Simulation summary

Crystal, System, Method, Remark, Lower bound of log10 of the TiN(100)-to-Si3N4 uptake-rate ratio at 150 °C, Lower bound of log10 of the TiN(100)-to-Si3N4 uptake-rate ratio at 250 °C, Lower bound of log10 of the TiN(100)-to-Si3N4 uptake-rate ratio at 350 °C, "Upper estimate of the log10 relative uptake rate, TiN (100) versus Si3N4, at 150 °C", "Upper estimate of the log10 relative uptake rate, TiN (100) versus Si3N4, at 250 °C", "Upper estimate of the log10 relative uptake rate, TiN (100) versus Si3N4, at 350 °C"
bare TiN(100) versus amorphous Si3N4 with 4.3 NH2 and 4.3 NH per nm², "initial uptake of tricarbonyl(trimethylenemethane)ruthenium after the inhibitor benzenethiol (100 Pa; a full layer wherever it stays), precursor at 10 Pa", transition-state theory on r2SCAN+rVV10 (no better than guessing on published processes), "this method missed its lab check on sticking probabilities; first steps on ideal surfaces, not a film's selectivity; one patch of a glass that a learned potential made; the limits are for a further step that takes 1 s or no time; the slab has a lower form; this approach missed its lab check on selectivity; uptake on TiN(100) is rough", -8.5, -7.2, -6.4, -2.0, -0.2, -0.5